Relaxed structures from a DFT study of interstitial O near the interface of nitrided SiO2 on Si(110)

They can include metastable forms and reference structures, such as a clean host or a free molecule. Learned potentials proposed many of the starting structures, and made any amorphous part.

A periodic cell (H4N8O69Si155, charge +2), relaxed in r2SCAN:
236
Lattice="10.8886 0 0 0 11.5491 0 -0.726 -0.4287 31.4864" pbc="T T T"
Si 1.352 7.747 0.493
Si 2.59 5.627 0.656
Si 7.765 1.74 0.885
Si 7.918 5.525 0.926
Si 6.633 7.499 0.912
Si 2.817 9.528 0.854
Si 1.225 11.325 0.929
Si 6.543 11.322 0.89
Si 2.31 1.88 0.994
Si 1.072 3.889 1.039
Si 7.966 9.426 0.979
Si 6.506 3.668 1.141
Si 10.786 7.604 2.562
Si 9.324 1.773 2.695
Si 3.838 5.709 2.72
Si 9.338 5.717 2.787
Si 5.287 7.546 2.841
Si 5.205 11.422 2.833
Si 10.729 11.399 2.847
Si 3.76 1.777 2.885
Si 10.607 3.749 2.896
Si 3.937 9.482 2.887
Si 9.35 9.486 2.865
Si 5.1 3.722 2.957
Si 1.121 7.591 4.62
Si 7.975 1.803 4.665
Si 2.485 5.667 4.66
Si 7.97 5.678 4.722
Si 2.498 9.486 4.739
Si 6.605 11.447 4.727
Si 2.482 1.79 4.829
Si 1.134 3.735 4.762
Si 6.601 3.745 4.756
Si 6.604 7.589 4.771
Si 7.969 9.5 4.769
Si 1.137 11.424 4.796
Si 9.303 1.821 6.629
Si 3.853 5.67 6.604
Si 10.67 7.586 6.596
Si 3.878 1.821 6.711
Si 5.242 3.743 6.678
Si 10.67 3.736 6.678
Si 9.306 5.671 6.663
Si 5.225 7.582 6.668
Si 3.861 9.517 6.665
Si 9.3 9.517 6.703
Si 5.24 11.43 6.665
Si 10.661 11.428 6.699
Si 2.504 5.666 8.545
Si 1.132 7.602 8.547
Si 1.139 -0.098 8.613
Si 6.578 -0.103 8.611
Si 2.514 1.813 8.63
Si 7.946 1.813 8.569
Si 1.142 3.748 8.59
Si 6.584 3.756 8.598
Si 7.953 5.669 8.598
Si 6.574 7.597 8.599
Si 2.503 9.515 8.589
Si 7.945 9.508 8.626
Si -0.217 -0.106 10.535
Si 9.303 1.827 10.502
Si -0.216 3.743 10.508
Si 5.22 3.748 10.512
Si 3.846 5.683 10.484
Si 9.306 5.683 10.533
Si -0.212 7.598 10.505
Si 5.216 7.596 10.515
Si 3.847 9.529 10.527
Si 5.222 -0.111 10.553
Si 3.86 1.829 10.561
Si 9.302 9.531 10.556
Si 7.935 1.814 12.425
Si 1.132 3.753 12.43
Si 6.58 3.755 12.422
Si 2.495 5.68 12.414
Si 6.574 7.619 12.435
Si 1.132 -0.089 12.464
Si 6.573 -0.094 12.495
Si 2.507 1.815 12.494
Si 7.937 5.684 12.461
Si 1.129 7.617 12.452
Si 2.504 9.531 12.463
Si 7.949 9.524 12.495
Si -0.294 3.743 14.298
Si 5.203 3.735 14.32
Si 3.887 5.693 14.311
Si -0.237 -0.096 14.377
Si 3.852 1.811 14.442
Si 9.257 1.812 14.365
Si 9.279 5.702 14.408
Si -0.227 7.612 14.4
Si 5.236 7.629 14.361
Si 9.299 9.548 14.439
Si 3.88 9.568 14.382
Si 5.269 -0.099 14.478
Si 6.56 3.74 16.208
Si 1.076 3.771 16.16
Si 2.467 5.651 16.162
Si 6.644 7.677 16.247
Si 1.043 -0.102 16.342
Si 2.391 1.835 16.316
Si 7.926 1.823 16.317
Si 7.893 5.677 16.33
Si 1.232 7.643 16.251
Si 2.519 9.591 16.29
Si 6.584 -0.13 16.486
Si 8.056 9.54 16.455
Si 3.878 5.704 17.989
Si 5.192 7.624 18.039
Si -0.181 3.803 18.105
Si 5.21 3.782 18.093
Si 9.392 5.737 18.133
Si 3.718 1.855 18.236
Si 9.29 1.91 18.224
Si -0.019 7.525 18.204
Si -0.286 -0.038 18.332
Si 3.724 9.437 18.31
Si 5.061 -0.058 18.36
Si 9.453 9.409 18.434
O 0.943 4.002 19.305
O 6.303 4.117 19.305
H 8.415 1.971 19.428
O 3.155 5.896 19.448
O 5.97 7.525 19.476
O 2.676 8.972 19.507
O 0.719 0.266 19.59
O 9.026 5.947 19.748
N 0.605 7.141 19.824
O 8.634 9.058 19.821
O 5.617 0.478 19.857
N 3.152 1.479 19.877
Si 1.666 1.07 20.619
Si 1.787 8.132 20.619
Si 4.606 1.363 20.831
Si 10.248 6.341 20.794
Si 1.053 3.931 20.936
Si 5.963 4.144 20.906
O 4.942 2.92 21.092
Si 3.406 5.752 21.054
Si 5.879 7.234 21.066
O 0.901 2.354 21.274
N 5.15 5.643 21.326
O 2.51 4.458 21.447
Si 8.546 8.499 21.357
O 1.036 9.279 21.5
N -0.227 4.875 21.609
O 7.37 7.419 21.591
O 7.294 3.698 21.714
N 2.778 7.214 21.739
O 2.068 0.107 21.828
O 9.796 7.552 21.777
O 5.058 8.415 21.819
O 8.028 0.973 22.07
O 4.635 0.719 22.296
O 8.389 9.816 22.257
Si 1.687 10.297 22.581
Si 7.73 2.466 22.704
Si 3.788 8.187 22.811
Si 8.001 11.171 23.02
O 3.019 9.569 23.148
Si 10.028 4.379 23.155
O 9.161 2.995 23.259
Si 5.489 0.792 23.673
O 6.451 2.144 23.704
O 9.043 5.529 23.709
O 0.672 10.725 23.733
O 6.514 11.077 23.668
O 0.522 4.162 23.996
O 9.055 -0.158 24.213
O 4.342 7.602 24.21
O 6.832 6.768 24.601
O 4.406 0.673 24.875
Si -0.397 11.091 24.85
Si 8.241 6.065 25.02
Si 5.37 6.942 25.285
Si 1.007 4.781 25.4
O 0.987 6.408 25.391
O 0.467 8.802 25.539
O 4.727 5.512 25.626
O 9.233 7.159 25.69
O 0.008 0.817 25.766
O 2.455 4.213 25.853
H 7.94 4.963 25.94
O -0.52 9.814 25.923
Si -0.119 7.369 26.108
Si 4.128 -0.098 26.273
O 4.924 10.065 26.267
O -0.237 4.448 26.398
Si 3.875 4.572 26.595
O 5.571 7.699 26.718
O 2.588 11.071 26.667
O 4.837 3.289 26.861
Si -0.441 0.869 27.326
O 8.98 0.163 27.384
Si 5.613 9.16 27.405
O 4.74 0.773 27.482
O 7.115 9.721 27.623
O -0.066 7.229 27.723
O -0.453 2.362 27.876
Si -0.227 3.944 27.918
O 3.568 5.28 28.028
Si 4.903 2.243 28.093
Si 1.895 10.707 28.099
O 0.607 0.089 28.28
Si 8.232 10.634 28.331
O 1.49 9.169 28.37
O 1.197 4.335 28.537
O 9.505 4.613 28.835
O 4.808 9.193 28.845
O 6.225 2.186 29.015
O 3.659 2.68 29.023
Si 0.792 7.828 28.953
O 9.344 9.634 28.954
Si 2.377 5.258 29.127
O 2.964 11.033 29.297
O 1.96 6.793 29.356
O 7.562 -0.049 29.531
O 8.585 2.434 29.892
Si 7.302 1.477 30.013
Si 4.005 10.002 30.011
Si 9.071 3.927 30.232
H 2.656 0.956 30.442
N -0.089 7.965 30.453
Si 9.671 9.268 30.486
Si 3.443 3.061 30.578
N 2.707 4.627 30.696
O 4.995 10.889 30.937
O 7.997 4.873 30.982
O 3.138 9.081 31.043
N 2.583 1.71 31.121
O -0.526 3.705 31.163
H 5.024 7.088 31.198
O 8.287 8.862 31.206
O -0.582 10.593 31.198
O 4.887 3.246 31.262

A periodic cell (H4N8O69Si155, charge -1, net moment 1 μB), relaxed in r2SCAN:
236
Lattice="10.8886 0 0 0 11.5491 0 -0.726 -0.4287 31.4864" pbc="T T T"
Si 1.356 7.692 0.53
Si 2.575 5.554 0.604
Si 7.962 1.573 0.775
Si 2.497 1.858 0.92
Si 1.083 3.73 0.938
Si 6.729 7.441 0.938
Si 2.823 9.464 0.909
Si 6.595 11.247 0.904
Si 1.336 11.315 0.908
Si 8.121 5.552 0.984
Si 8.03 9.388 1.001
Si 6.813 3.612 1.087
Si -0.025 7.564 2.61
Si 9.428 1.702 2.684
Si 3.893 5.591 2.673
Si 5.323 7.471 2.82
Si -0.04 11.369 2.844
Si 5.272 11.379 2.84
Si 3.872 1.743 2.862
Si 5.285 3.65 2.875
Si 10.715 3.688 2.879
Si 9.461 5.666 2.872
Si 4.007 9.423 2.898
Si 9.447 9.457 2.861
Si 8.034 1.749 4.642
Si 1.23 7.533 4.641
Si 2.573 5.595 4.65
Si 6.674 11.387 4.732
Si 2.571 1.754 4.808
Si 1.214 3.673 4.766
Si 6.675 3.688 4.762
Si 8.032 5.624 4.753
Si 6.658 7.52 4.756
Si 2.582 9.443 4.763
Si 8.024 9.445 4.751
Si 1.237 11.375 4.801
Si 9.355 1.76 6.619
Si 3.916 5.605 6.61
Si 10.73 7.53 6.595
Si 3.935 1.76 6.712
Si 5.295 3.683 6.675
Si 10.718 3.681 6.669
Si 9.364 5.613 6.686
Si 5.28 7.527 6.665
Si 3.925 9.456 6.689
Si 9.354 9.451 6.687
Si 5.295 11.377 6.668
Si 10.712 11.375 6.681
Si 2.533 5.606 8.536
Si 2.538 1.753 8.616
Si 7.979 1.758 8.554
Si 1.179 3.681 8.59
Si 6.628 3.69 8.604
Si 7.986 5.611 8.606
Si 1.174 7.534 8.554
Si 6.619 7.531 8.599
Si 2.529 9.458 8.59
Si 7.979 9.451 8.607
Si 1.172 11.385 8.61
Si 6.625 11.382 8.614
Si 9.321 1.76 10.496
Si -0.202 3.683 10.497
Si 5.231 3.688 10.502
Si 3.865 5.614 10.48
Si 9.326 5.615 10.542
Si -0.2 7.539 10.501
Si 5.223 7.539 10.5
Si 3.862 9.465 10.528
Si 9.32 9.462 10.544
Si -0.207 11.385 10.523
Si 5.232 11.381 10.539
Si 3.873 1.761 10.555
Si 7.927 1.756 12.407
Si 1.134 3.689 12.428
Si 6.58 3.688 12.422
Si 2.493 5.621 12.402
Si 6.57 7.554 12.425
Si 1.131 -0.153 12.461
Si 6.572 -0.159 12.485
Si 2.502 1.756 12.483
Si 7.927 5.627 12.452
Si 1.132 7.55 12.452
Si 2.498 9.476 12.458
Si 7.939 9.466 12.468
Si -0.321 3.693 14.284
Si 5.19 3.68 14.32
Si 3.877 5.627 14.304
Si 5.212 7.576 14.345
Si -0.263 -0.148 14.368
Si 3.839 1.749 14.441
Si 9.237 1.753 14.355
Si 9.255 5.642 14.402
Si -0.251 7.56 14.388
Si 3.862 9.507 14.384
Si 9.281 9.483 14.412
Si 5.249 -0.152 14.465
Si 1.051 3.714 16.145
Si 2.437 5.6 16.147
Si 6.523 3.69 16.234
Si 1.215 7.585 16.24
Si 6.596 7.628 16.248
Si 1.011 -0.158 16.342
Si 2.351 1.788 16.302
Si 7.891 1.783 16.304
Si 7.851 5.643 16.326
Si 2.485 9.547 16.293
Si 8.014 9.497 16.414
Si 6.558 -0.18 16.477
Si 3.827 5.658 17.989
Si 5.106 7.591 18.024
Si 5.135 3.733 18.112
Si -0.224 3.782 18.079
Si 9.373 5.714 18.109
Si 3.661 1.785 18.237
Si 9.265 1.875 18.206
Si -0.04 7.51 18.192
Si -0.33 -0.075 18.334
Si 5.013 -0.089 18.341
Si 3.669 9.412 18.332
Si 9.415 9.364 18.375
O 0.882 4.012 19.303
H 8.392 1.954 19.413
O 6.217 4.043 19.356
O 3.097 5.901 19.452
O 5.878 7.456 19.469
O 0.64 0.219 19.632
O 2.603 9.024 19.562
O 8.997 5.923 19.73
O 8.546 8.963 19.726
O 5.578 0.46 19.848
N 0.556 7.167 19.849
N 3.08 1.406 19.901
Si 1.584 1.037 20.656
Si 1.702 8.187 20.667
Si 4.545 1.306 20.823
Si 10.192 6.349 20.783
Si 0.977 3.93 20.925
Si 5.862 4.089 20.945
Si 3.321 5.763 21.056
Si 5.798 7.179 21.052
O 4.844 2.865 21.157
O 0.825 2.357 21.264
Si 8.429 8.45 21.268
N 5.058 5.604 21.356
O 2.42 4.475 21.462
O 7.303 7.321 21.544
N -0.295 4.88 21.622
O 0.946 9.291 21.606
O 7.193 3.651 21.775
N 2.718 7.237 21.761
O 9.703 7.561 21.754
O 5.022 8.392 21.816
O 1.915 0.136 21.932
O 8.133 9.792 22.081
O 8.036 0.954 22.202
O 4.618 0.618 22.272
Si 1.548 10.331 22.728
Si 7.67 2.447 22.78
Si 3.73 8.244 22.792
Si 7.97 11.07 23.031
O 2.966 9.616 23.144
Si 9.966 4.434 23.176
O 9.078 3.061 23.346
Si 5.431 0.711 23.664
O 8.99 5.611 23.691
O 6.492 11.036 23.735
O 6.364 2.09 23.753
O 0.642 10.729 23.966
O 0.445 4.311 24.069
O 9.119 10.992 24.11
O 4.302 7.748 24.237
O 6.839 6.976 24.501
O 4.275 0.555 24.804
Si 8.2 6.212 24.965
Si 5.414 7.149 25.241
Si -0.58 10.597 25.161
O 0.881 6.665 25.332
Si 1.007 5.045 25.39
O 4.869 5.698 25.635
O 9.167 7.292 25.661
O 0.124 9.164 25.692
O 2.516 4.558 25.763
H 7.841 5.137 25.903
O -0.265 0.468 26.039
Si -0.207 7.652 26.081
Si 3.917 -0.08 26.247
O 8.973 10.218 26.381
O -0.08 4.618 26.524
Si 3.951 4.763 26.532
O 5.032 10.36 26.529
O 4.876 3.431 26.705
O 5.675 7.929 26.658
O 2.473 10.82 26.668
O 4.033 1.088 27.325
Si -0.457 0.895 27.555
Si 5.589 9.265 27.551
O -0.141 7.343 27.683
Si 8.498 10.303 27.849
Si 4.905 2.299 27.856
O -0.399 2.445 27.881
Si 0.048 3.996 27.983
O 3.711 5.42 28.005
O 6.989 9.868 28.131
O 8.786 0.528 28.222
Si 1.876 10.643 28.18
O 6.359 1.675 28.298
O 0.618 0.093 28.446
O 1.566 4.086 28.472
O 1.465 9.132 28.506
O 4.68 9.048 28.884
Si 0.721 7.769 28.974
O 9.446 9.632 28.95
O 4.074 2.912 29.063
O 10.028 4.792 29.06
Si 2.539 5.225 29.113
Si 7.71 1.564 29.174
O 1.84 6.656 29.275
O 2.996 10.989 29.323
O 8.224 3.058 29.355
Si 3.986 9.922 30.072
Si 9.178 4.05 30.218
H 2.984 1.01 30.423
N -0.114 7.912 30.488
Si 9.71 9.27 30.508
O 7.683 0.891 30.63
Si 3.709 3.149 30.608
N 2.878 4.669 30.703
O 5.052 10.779 30.931
N 2.845 1.769 31.087
O 8.321 5.104 31.073
O 3.135 8.996 31.082
O 10.16 3.168 31.151
O 5.175 3.343 31.226
H 5.185 7.012 31.176
O 8.283 8.936 31.157
O -0.499 10.584 31.183

A periodic cell (H4N8O69Si155, net moment 2 μB), relaxed in r2SCAN:
236
Lattice="10.8886 0 0 0 11.5491 0 -0.726 -0.4287 31.4864" pbc="T T T"
Si 1.271 7.786 0.505
Si 2.543 5.673 0.656
Si 7.758 1.722 0.776
Si 7.951 5.49 0.914
Si 6.67 7.482 0.9
Si 2.734 9.538 0.932
Si 6.552 11.294 0.918
Si 1.195 11.369 0.945
Si 2.338 1.898 1.027
Si 1.075 3.885 1.044
Si 7.985 9.425 0.998
Si 6.515 3.655 1.125
Si 10.766 7.596 2.583
Si 9.282 1.773 2.653
Si 3.833 5.706 2.709
Si 9.335 5.704 2.798
Si 5.296 7.537 2.824
Si 3.777 1.77 2.911
Si 10.596 3.733 2.892
Si 3.938 9.474 2.91
Si 9.355 9.483 2.886
Si 5.212 11.415 2.855
Si 10.706 11.417 2.859
Si 5.111 3.719 2.95
Si 1.129 7.576 4.626
Si 7.969 1.799 4.653
Si 2.491 5.655 4.659
Si 7.967 5.667 4.73
Si 6.609 11.435 4.744
Si 2.487 1.782 4.843
Si 1.136 3.719 4.756
Si 6.597 3.736 4.76
Si 6.604 7.576 4.766
Si 2.5 9.478 4.758
Si 7.968 9.491 4.78
Si 1.138 11.417 4.797
Si 9.309 1.805 6.617
Si 3.86 5.651 6.605
Si 10.678 7.571 6.601
Si 3.886 1.803 6.723
Si 5.247 3.73 6.686
Si 10.678 3.723 6.677
Si 9.315 5.653 6.663
Si 5.228 7.569 6.668
Si 3.868 9.5 6.676
Si 9.31 9.497 6.706
Si 5.245 11.417 6.68
Si 10.666 11.417 6.702
Si 2.514 5.648 8.547
Si 1.147 7.577 8.548
Si 2.523 1.796 8.641
Si 7.959 1.796 8.565
Si 1.155 3.724 8.589
Si 6.599 3.731 8.601
Si 7.965 5.651 8.6
Si 6.588 7.572 8.595
Si 2.512 9.498 8.597
Si 7.957 9.49 8.628
Si 1.151 11.429 8.613
Si 6.594 11.422 8.617
Si -0.201 -0.128 10.537
Si 9.323 1.798 10.496
Si -0.199 3.72 10.508
Si 5.237 3.726 10.516
Si 3.867 5.653 10.482
Si 9.326 5.654 10.53
Si -0.196 7.576 10.505
Si 5.231 7.574 10.512
Si 3.867 9.501 10.525
Si 5.239 -0.132 10.558
Si 3.879 1.8 10.567
Si 9.322 9.501 10.551
Si 7.959 1.787 12.42
Si 1.158 3.718 12.428
Si 6.606 3.72 12.422
Si 2.518 5.651 12.412
Si 1.155 7.582 12.446
Si 6.597 7.585 12.429
Si 1.158 -0.122 12.462
Si 6.599 -0.125 12.494
Si 2.531 1.787 12.502
Si 7.958 5.657 12.457
Si 2.526 9.505 12.459
Si 7.969 9.498 12.486
Si -0.266 3.709 14.296
Si 5.232 3.701 14.322
Si 3.92 5.651 14.303
Si -0.208 -0.127 14.376
Si 9.288 1.773 14.357
Si 9.31 5.661 14.395
Si -0.201 7.581 14.389
Si 5.259 7.598 14.354
Si 3.913 9.535 14.37
Si 9.331 9.511 14.418
Si 5.299 -0.128 14.48
Si 3.883 1.773 14.452
Si 1.115 3.722 16.154
Si 6.588 3.694 16.215
Si 2.502 5.608 16.152
Si 1.286 7.602 16.222
Si 6.678 7.634 16.233
Si 1.079 -0.143 16.343
Si 2.426 1.797 16.332
Si 7.956 1.788 16.308
Si 7.918 5.643 16.312
Si 2.558 9.56 16.277
Si 8.082 9.51 16.423
Si 6.619 -0.168 16.49
Si 3.923 5.636 17.974
Si 5.22 7.561 18.02
Si 5.232 3.711 18.104
Si -0.156 3.776 18.088
Si 9.443 5.713 18.087
Si 9.327 1.875 18.212
Si 0.033 7.502 18.164
Si -0.259 -0.073 18.331
Si 3.747 1.782 18.268
Si 3.787 9.387 18.282
Si 5.093 -0.105 18.374
Si 9.491 9.365 18.38
O 0.952 3.991 19.301
O 6.332 4.01 19.323
H 8.452 1.944 19.416
O 3.2 5.832 19.435
O 5.978 7.428 19.465
O 2.733 8.942 19.481
O 0.733 0.227 19.604
O 9.076 5.936 19.7
O 8.625 8.97 19.724
N 0.663 7.115 19.784
O 5.634 0.397 19.896
N 3.17 1.405 19.92
Si 1.66 1.046 20.644
Si 1.845 8.101 20.587
Si 10.291 6.338 20.747
Si 4.625 1.275 20.88
Si 1.045 3.919 20.932
Si 5.998 4.038 20.924
Si 3.443 5.691 21.039
O 4.958 2.837 21.129
Si 5.937 7.117 21.051
O 0.884 2.343 21.259
N 5.186 5.545 21.326
Si 8.552 8.443 21.271
O 2.51 4.427 21.446
O 7.447 7.289 21.52
O 1.109 9.252 21.472
N -0.229 4.88 21.594
O 7.336 3.586 21.72
N 2.84 7.176 21.7
O 9.848 7.569 21.71
O 5.172 8.297 21.849
O 1.999 0.129 21.906
O 8.313 9.776 22.105
O 8.235 0.932 22.231
O 4.689 0.646 22.354
Si 1.763 10.245 22.58
Si 7.818 2.424 22.781
Si 3.851 8.143 22.772
O 3.178 9.585 22.995
Si 8.116 11.051 23.06
Si 10.005 4.503 23.171
O 9.194 3.088 23.346
Si 5.578 0.706 23.721
O 6.516 2.079 23.74
O 8.978 5.651 23.656
O 6.622 11.018 23.687
O 0.867 10.458 23.862
O 0.486 4.465 24.044
O 4.257 7.59 24.231
O 9.243 10.956 24.179
O 6.755 6.845 24.548
O 4.53 0.548 24.943
Si 8.159 6.143 24.98
Si -0.282 10.644 24.968
O 0.806 6.836 25.341
Si 5.317 6.951 25.289
Si 0.915 5.202 25.413
O 4.768 5.475 25.589
O 9.059 7.257 25.714
H 7.86 4.998 25.847
O -0.222 9.282 25.84
O 0.027 0.374 25.891
O 2.355 4.618 25.862
Si -0.349 7.709 26.147
Si 4.255 -0.152 26.384
O -0.281 4.832 26.444
O 5.097 10.053 26.506
O 7.9 10.531 26.539
Si 3.814 4.686 26.597
O 2.705 11.012 26.739
O 4.638 3.304 26.816
O 5.446 7.615 26.758
Si -0.354 0.888 27.385
O 4.758 0.834 27.546
O -0.243 2.486 27.475
Si 5.578 8.984 27.623
O -0.163 7.41 27.731
O 9.085 0.447 27.817
Si -0.186 4.034 27.83
Si 4.861 2.327 28.088
O 3.597 5.367 28.064
O 7.017 9.257 28.234
Si 8.124 10.599 28.168
Si 1.966 10.786 28.176
O 0.794 0.3 28.379
O 1.452 9.276 28.425
O 1.223 4.385 28.512
O 9.532 4.546 28.825
O 4.548 8.974 28.921
O 9.355 9.75 28.931
O 6.223 2.373 28.965
Si 0.734 7.929 28.964
O 3.637 2.743 29.052
Si 2.363 5.336 29.122
O 7.289 -0.055 29.34
O 1.885 6.854 29.32
O 3.016 11.051 29.399
Si 7.273 1.463 29.845
O 8.616 2.357 29.826
Si 3.941 9.905 30.088
Si 9.103 3.838 30.206
Si 9.635 9.373 30.448
H 2.707 1.002 30.483
N -0.128 8.046 30.475
Si 3.424 3.134 30.597
N 2.668 4.695 30.699
O 8.048 4.789 30.99
O 4.986 10.73 31
O -0.498 3.593 31.141
O 3.025 9.042 31.118
N 2.615 1.758 31.163
H 5.059 7.093 31.188
O 8.283 8.945 31.216
O -0.598 10.675 31.207
O 4.865 3.359 31.275

A periodic cell (H4N8O69Si155), relaxed in r2SCAN:
236
Lattice="10.8886 0 0 0 11.5491 0 -0.726 -0.4287 31.4864" pbc="T T T"
Si 1.338 7.667 0.515
Si 2.557 5.531 0.593
Si 7.943 1.548 0.763
Si 2.477 1.834 0.907
Si 1.064 3.707 0.926
Si 6.707 7.414 0.929
Si 2.804 9.44 0.895
Si 6.577 11.222 0.894
Si 1.313 11.29 0.897
Si 8.101 5.527 0.977
Si 8.01 9.361 0.99
Si 6.791 3.585 1.079
Si -0.044 7.538 2.602
Si 9.409 1.676 2.675
Si 3.872 5.565 2.665
Si 5.3 7.445 2.814
Si -0.06 11.343 2.837
Si 5.253 11.352 2.832
Si 3.853 1.716 2.851
Si 5.264 3.626 2.871
Si 10.699 3.662 2.872
Si 9.445 5.639 2.862
Si 3.985 9.397 2.889
Si 9.428 9.43 2.851
Si 8.022 1.73 4.639
Si 2.558 5.575 4.65
Si 1.21 7.511 4.635
Si 6.642 7.5 4.747
Si 8.013 9.426 4.745
Si 6.658 11.367 4.722
Si 2.559 1.732 4.803
Si 1.198 3.65 4.76
Si 6.659 3.668 4.755
Si 8.021 5.607 4.751
Si 2.568 9.421 4.76
Si 1.22 11.353 4.793
Si 9.348 1.749 6.614
Si 3.909 5.596 6.606
Si 10.721 7.522 6.598
Si 3.932 1.749 6.705
Si 5.29 3.679 6.674
Si 10.713 3.672 6.667
Si 9.358 5.601 6.682
Si 5.274 7.52 6.663
Si 3.92 9.446 6.682
Si 9.347 9.441 6.682
Si 5.289 11.37 6.665
Si 10.705 11.368 6.68
Si 2.536 5.611 8.54
Si 2.543 1.759 8.618
Si 7.982 1.76 8.559
Si 1.178 3.683 8.586
Si 6.626 3.691 8.603
Si 7.989 5.616 8.61
Si 1.173 7.537 8.554
Si 6.617 7.532 8.598
Si 2.534 9.464 8.593
Si 7.983 9.455 8.612
Si 1.172 11.387 8.606
Si 6.622 11.382 8.611
Si 9.332 1.772 10.498
Si -0.192 3.697 10.504
Si 5.241 3.703 10.511
Si 3.873 5.626 10.483
Si 9.336 5.627 10.543
Si -0.189 7.553 10.508
Si 5.233 7.553 10.507
Si 3.871 9.476 10.531
Si 9.331 9.474 10.546
Si -0.195 11.399 10.529
Si 5.242 11.394 10.546
Si 3.884 1.772 10.556
Si 7.944 1.778 12.416
Si 1.146 3.706 12.434
Si 6.594 3.707 12.429
Si 2.507 5.642 12.412
Si 6.584 7.574 12.432
Si 1.145 -0.134 12.466
Si 6.587 -0.139 12.489
Si 2.518 1.778 12.491
Si 7.942 5.649 12.461
Si 1.145 7.568 12.459
Si 2.513 9.496 12.467
Si 7.956 9.488 12.476
Si -0.304 3.718 14.292
Si 5.207 3.705 14.33
Si 3.895 5.651 14.311
Si -0.244 -0.122 14.375
Si 3.857 1.773 14.447
Si 9.255 1.776 14.363
Si 9.273 5.666 14.41
Si -0.232 7.584 14.399
Si 5.23 7.602 14.355
Si 3.881 9.534 14.391
Si 9.3 9.508 14.418
Si 5.27 -0.127 14.472
Si 1.071 3.739 16.151
Si 6.54 3.714 16.243
Si 2.456 5.625 16.153
Si 1.237 7.611 16.247
Si 1.028 -0.134 16.349
Si 2.369 1.812 16.31
Si 7.909 1.807 16.314
Si 7.868 5.668 16.333
Si 6.616 7.653 16.257
Si 2.505 9.574 16.299
Si 8.033 9.522 16.42
Si 6.578 -0.157 16.483
Si 3.847 5.678 17.997
Si 5.123 7.613 18.033
Si -0.206 3.803 18.084
Si 5.151 3.752 18.122
Si 9.393 5.736 18.112
Si 3.676 1.804 18.247
Si 9.283 1.897 18.215
Si -0.021 7.53 18.199
Si -0.316 -0.055 18.344
Si 5.029 -0.068 18.349
Si 3.686 9.433 18.34
Si 9.433 9.382 18.382
O 0.901 4.031 19.302
H 8.406 1.98 19.418
O 6.233 4.06 19.362
O 3.111 5.919 19.453
O 5.888 7.479 19.478
O 0.657 0.232 19.636
O 2.616 9.042 19.56
O 9.013 5.944 19.728
O 8.559 8.973 19.723
O 5.596 0.481 19.849
N 3.094 1.416 19.904
N 0.572 7.184 19.851
Si 1.598 1.052 20.664
Si 1.718 8.205 20.671
Si 4.559 1.321 20.83
Si 10.207 6.366 20.788
Si 0.99 3.946 20.927
Si 5.874 4.103 20.953
Si 3.334 5.779 21.059
Si 5.811 7.193 21.062
O 4.851 2.881 21.155
O 0.837 2.373 21.261
Si 8.439 8.462 21.268
N 5.07 5.619 21.358
O 2.433 4.492 21.462
O 7.321 7.325 21.541
N -0.285 4.893 21.619
O 0.962 9.31 21.605
O 7.2 3.66 21.782
N 2.732 7.254 21.759
O 9.718 7.581 21.754
O 5.04 8.403 21.831
O 1.925 0.153 21.942
O 8.125 9.804 22.07
O 8.037 0.962 22.205
O 4.63 0.628 22.274
Si 1.561 10.344 22.735
Si 7.674 2.453 22.787
Si 3.742 8.255 22.801
Si 7.972 11.076 23.031
O 2.98 9.63 23.147
Si 9.97 4.439 23.172
O 9.085 3.065 23.345
Si 5.436 0.717 23.672
O 8.995 5.618 23.682
O 6.498 11.043 23.743
O 6.368 2.097 23.761
O 0.655 10.73 23.975
O 0.449 4.309 24.063
O 9.128 10.984 24.1
O 4.299 7.746 24.244
O 6.834 6.965 24.495
O 4.273 0.553 24.804
Si 8.197 6.206 24.958
Si 5.412 7.138 25.241
Si -0.577 10.592 25.157
O 0.876 6.659 25.331
Si 1.004 5.039 25.388
O 4.866 5.688 25.636
O 9.159 7.286 25.662
O 0.118 9.157 25.693
O 2.51 4.551 25.767
H 7.843 5.123 25.89
O -0.271 0.462 26.038
Si -0.214 7.644 26.076
Si 3.904 -0.093 26.239
O 8.964 10.213 26.373
O -0.088 4.608 26.519
Si 3.946 4.753 26.53
O 5.011 10.339 26.521
O 4.867 3.417 26.704
O 5.678 7.913 26.66
O 2.458 10.81 26.664
O 4.02 1.07 27.325
Si 5.578 9.252 27.545
Si -0.467 0.886 27.554
O -0.146 7.328 27.678
Si 4.891 2.283 27.849
Si 8.484 10.291 27.839
O -0.413 2.434 27.886
Si 0.035 3.985 27.977
O 3.704 5.405 28.007
O 6.972 9.867 28.127
O 8.774 0.514 28.222
Si 1.861 10.632 28.173
O 6.342 1.656 28.298
O 0.603 0.08 28.448
O 1.55 4.076 28.473
O 1.454 9.121 28.511
O 4.669 9.032 28.88
O 9.425 9.612 28.943
Si 0.714 7.754 28.967
O 4.058 2.893 29.058
O 10.012 4.779 29.058
Si 2.527 5.212 29.107
Si 7.695 1.544 29.165
O 1.833 6.644 29.284
O 2.98 10.976 29.323
O 8.204 3.039 29.356
Si 3.97 9.904 30.061
Si 9.16 4.032 30.208
H 2.964 0.988 30.412
N -0.129 7.892 30.482
Si 9.688 9.245 30.496
O 7.667 0.873 30.627
Si 3.688 3.127 30.598
N 2.86 4.648 30.701
O 5.032 10.76 30.929
N 2.829 1.744 31.081
O 10.139 3.148 31.149
O 8.303 5.08 31.073
O 3.122 8.977 31.079
O 5.152 3.321 31.226
H 5.162 6.984 31.169
O 8.265 8.902 31.152
O -0.528 10.559 31.184
